Q: What does hybrid DFT (HSE06) give for SrGe2I6 (C2/m) (+2% (001) biaxial strain)?
A: The calculated band gap is 2.9 eV.

Q: What does RS-DDH give for HfSeH2 (R3m)?
A: The calculated band gap is 1.0 eV.

Task: estimate the hybrid DFT (HSE06) result for CuLi3F6 (R3) (keeping the Li3AgF6 lattice) (remark: doubtful: the cells may be in different spin or electronic states, so their differences needn't come from the stated change).
Answer: calculated band gap 3.9 eV

Q: What does PBE0 give for GaMgSiN3 (Cc) (+1% (001) biaxial strain)?
A: The calculated band gap is 5.5 eV.